Calculated properties

- 2H-AlN, Ca_Al–Zn_Al complex, charge 0, spin 1, about C1 symmetry, nucleus: Al with 4 N at 1.86 to 1.90 Å, 1.9 Å from the atom with the most spin, the higher in isotropic coupling's size of 2 such: PBEsol on HSE06 geometries (remark: the isotropic part lacks core polarization) ²⁷Al isotropic hyperfine coupling constant -8.86 MHz, b(²⁷Al) = (A∥ − A_iso)/2 0.22 MHz